Simulation summary

BaIrO₅ [P1̄], (010) surface, slab thickness = 11.6 Å by r2SCAN+D3(BJ) → calculated energy band gap 0.0 eV
Pb₈Se₃S₃ [C2/m] by HISS → calculated energy band gap 0.0 eV